With r2SCAN+rVV10, we obtain for an individual S atom on the (100) surface of Al a distance to the nearest Al atom (at the easiest hop's saddle) of 2.24 Å, a height above the clean surface's outermost atom (at the easiest hop's saddle) of 1.68 Å and a magnitude of its Hirshfeld spin moment (at the easiest hop's saddle) of 0.00 μB.